Simulation summary

We ran GGA-PBEsol on HfMoAs (10-10) (P-62m, #189) (film thickness 6.1 Å) and found that its specific surface energy is 2.23 J/m².
We ran WC on L10 MnAl and found that its density of electronic states g(E) within roughly 0.4 eV on either side of the Fermi level is 0.596 states/eV per atom, its spin polarisation of the electronic states near the Fermi level is -38.29 % and its maximum atom-resolved spin moment is 2.403 μ_B. In experiments on MnAl (τ, P4/mmm), the ordered moment is 1.94 μB (for Mn).
When the (100) surface of Cs4RuO4 (I4/m) (17.0 Å film) is calculated with WC (remark: not the ground state), the magnetic moment per atom is 0.22 Bohr magnetons per atom.
When CaRh2GeP (100) (I4mm, #107) (film thickness 6.0 Å) is calculated with GGA-PBEsol, the specific surface energy is 1.48 J/m².
We ran LDA on a Cd substitutional on In (CdIn) in ZrRhNiIn (F-43m, #216) (1/8 substitution) and found that its density of electronic states g(E) within roughly 0.4 eV on either side of the Fermi level is 0.783 states/eV per atom.
We ran HSE on the (110) surface of TiSnS3Se (Imm2) (10.1 Å film) and found that its EA is 4.83 eV.
We ran GGA-PBEsol on a (110) film of MgRuGa (about 14 Å thick) and found that its density of electronic states g(E) within roughly 0.2 eV on either side of the Fermi level is 0.601 states/eV per atom.
When a Mo substitutional on Zr (MoZr) (site 1 of 3) in HfZr5N6 (P-6m2, #187) (1/20 substitution) is calculated with r²SCAN, the density of electronic states g(E) within roughly 0.4 eV on either side of the Fermi level is 0.264 states/eV per atom.